Calculated properties

Hg3SSe2 [P3m1], -1% uniaxial strain along [0001]
functional: GAM
ΔE vs. the undeformed cell: 0.604 meV/atom
uniaxial stress (tension positive): -0.530 GPa

CoNiGa<sub>2</sub> [#123], P4/mmm configuration, 33% heteroatomic pairs
functional: MACE-MPA-0 (machine-learned potential)
remark: doubtful: it relaxed to a cell whose proportions differ from the given one's by over 8%
average volume per atom: 12.2 Å3/atom